DFT results

an N dangling bond (backed by three Ga) with added H near the interface of Si3N4 on the polar faces of GaN, 1.0 Å into the GaN from interface 2, the N face, (000-1), of GaN against Si3N4
functional: r²SCAN
remark: one site in one model; this method missed its lab check
relaxed N-H bond length, charge 0: 1.009 Å
ν̃_harm(N-H), charge state 0: 3552 cm⁻¹
anharmonic ν̃(N–H) stretch, charge state 0: 3396 cm⁻¹
harmonic N-D stretch wavenumber at charge state 0: 2595 cm⁻¹
N-D stretch frequency including anharmonicity, defect charge 0: 2511 cm⁻¹